formula; symmetry; case; functional; result
Ba3Bi2ThO9; Cc; spin polarization neglected; r²SCAN; "density 7.75 g/cm³; cohesive energy 5.35 eV/atom"
Sr2BiNbO6; R3; -; r²SCAN; "density 6.14 g/cm³; energy above competing phases 72 meV/atom; cohesive energy 5.60 eV/atom"